Simulation summary

HSE06 on r2SCAN geometries run on amorphous In-Ga-Zn oxide (In:Ga:Zn = 2:3:1), O atom (bonded to 1 In, 1 Ga and 2 Zn at 1.85 to 2.19 Å), defect-free, quenched sample 3 (remark: such values missed their lab check; a learned potential made the glass) finished: quadrupole coupling C_Q of ¹⁷O = -2.99 MHz
r2SCAN with a full core hole run on amorphous In-Zn-O with In:Zn = 1:3, O atom (neighbours Zn at 1.95 Å (which has 4 O), Zn at 1.97 Å (4 O), Zn at 2.08 Å (5 O), Zn at 2.12 Å (5 O)), defect-free, quenched sample 7, rearranged to a lower-energy structure, broadened by 1 eV, energy axis aligned to the experimental ZnO peak (remark: not checked against measurements; a learned potential made the glass) finished: peak cross-section of the O K-edge absorption (1st of 2 peaks) = 0.97 Mb, peak cross-section of the O K-edge absorption (2nd of 2 peaks) = 0.66 Mb